Compound	Symmetry	System	Method	Shortest Mn–O distance around Mn (×3) [Å]	Mn–O bond-stretching stiffness for each of the 3 O atoms closest to Mn [eV/Å²]	Manganese–oxygen separation for the 4th to 6th closest neighbouring oxygen atoms [Å]	Radial spring constant between manganese and the 4th to 6th closest oxygen atoms [eV/Å²]
α-Al2O3	R-3c	Mn on Al's site, charge +1, 3 unpaired electrons	DFT-HSE06	1.86	9.1	1.92	6.1